DFT results

## ordered CuIn0.5Al0.5SSe (C2, #5)
hybrid DFT (HSE06) results
calculated band gap: 1.8 eV

## Al4As3Bi (Amm2, #38), on the lattice of Ga4As3Bi
DFT (PBEsol) results
calculated band gap: 0.2 eV